DFT results

HCl* → Cl* + H* on CO-precovered Rh(111) (7.9 CO/nm²), 1.01 nm² cell
functional: optB88-vdW//rev-vdW-DF2
remark: the same calculation in rev-vdW-DF2 missed its lab check on clean surfaces' barriers; any barrier to entering the layer is left out
E$_{TS}$ relative to the gas-phase reactant: -0.13 eV

dissociation of adsorbed MoOCl$_4$ into adsorbed MoCl$_4$ and O on C$_2$H$_5$-precovered Mo(110) (3.6 C$_2$H$_5$ per nm²), 1.12 nm² cell
functional: optB88-vdW//rev-vdW-DF2
remark: the same calculation in rev-vdW-DF2 missed its lab check on clean surfaces' barriers; the barrier may be too high, as the path starts above the reactants' lowest state; the layer rearranges into a higher form than its reference, and a lower one may exist
E$_{TS}$ relative to the gas-phase reactant: -5.22 eV
transition-state energy relative to that on the clean surface, both referenced to the gas phase: 0.65 eV

reaction Ru(cymene)(chd)* → Ru(cyclo[C(C(CH3)2)CHCHC(CH3)CHCH])(chd)* + H* on Ru(0001) precovered with 10.1 H per nm², 1.59 nm² cell, chd: 1,3-cyclohexadiene, cymene: p-cymene
functional: RPBE//rev-vdW-DF2
remark: the search may have missed a lower arrangement of the layer; any barrier to entering the layer is left out
E$_{TS}$ relative to the gas-phase reactant: 2.05 eV

the reaction SiH3Br* → SiH3* + Br* on Si-terminated C54-TiSi2(111) precovered with 17.6 Si per nm², 1.36 nm² cell
functional: RPBE//rev-vdW-DF2
remark: the layer has a lower arrangement that the search missed; the surface itself rearranges; counts from the reactant's rearranged layer; the search may have missed a lower arrangement of the layer
E$_{TS}$ relative to the gas-phase reactant: 0.78 eV